Simulation summary

monoclinic BaNb2O6 (C2/m, #12), neutral Ba interstitial (Ba_i), periodic cell with 27 atoms
functional: r2SCAN
greatest distance moved by any host atom: 0.962 Å